AgCuAs2S2 (#31) | PBEsol | lattice constant a 3.809 Å | lattice constant b 11.69 Å | lattice constant c 5.594 Å | density 5.137 g/cm³ | mean distance to the nearest neighbour 2.301 Å | shortest distance between two atoms 2.243 Å
CuMnAs (#129), (100) facet, 8.9-Å-thick slab | MACE-MPA-0 (machine-learned potential) (remark: not the ground state) | surface energy 0.83 J/m²
rock-salt ZrN (Fm-3m) | r2SCAN | density of states within about 0.2 eV of the Fermi level 0.314 states/eV per atom | mean Fermi velocity 10.72 10⁵ m/s
ZrTiSi2 (#11) | PET-OMAD-S (machine-learned potential) | bulk modulus 140 GPa
hexagonal gadolinium(III) chloride | PBEsol | largest spin moment on one atom 6.791 μB
RuRh2CoAl4 (P4mm) | PBEsol | volume 12.7 Å³ per atom
Hf2Zr2N3 (#160) | PBE | lattice constant a 3.219 Å | lattice constant c 31.91 Å | density 10.11 g/cm³ | mean distance to the nearest neighbour 2.267 Å | shortest distance between two atoms 2.233 Å
RbInTe2, (101) surface slab, t ≈ 8 Å, outermost Rb atoms replaced with K | HSEsol | ionization energy 5.32 eV